DFT results

Q: What does GAM give for Co₆Pt₂FeNi [Amm2]?
A: The calculated band gap Eg is 0.0 eV.

Q: What does CAM-B3LYP give for HgZn4SeTe4 [Cm] (at 6 GPa)?
A: The calculated band gap Eg is 4.6 eV.

Q: What does r2SCAN+SOC give for Ti₆CoBi [Pm-3] (at 6 GPa)?
A: The calculated band gap Eg is 0.0 eV.

Task: estimate the HSE06 result for AgNaIn2Te4 [I-42m].
Answer: calculated band gap Eg 1.1 eV

Q: What does SCAN give for Cd₅OTe₄ [I-4m2]?
A: The calculated band gap Eg is 0.6 eV.

Task: estimate the DD-RSH-CAM result for LiO₂Cl [Cmcm].
Answer: calculated band gap Eg 7.0 eV

Q: What does optB88-vdW give for NbW₃SSe₇ [P3m1] (at 1.5 GPa)?
A: The calculated band gap Eg is 0.0 eV.

Task: estimate the SCAN result for CrFCl2 [Immm] (-1% biaxial strain in the (001) plane).
Answer: calculated band gap Eg 2.1 eV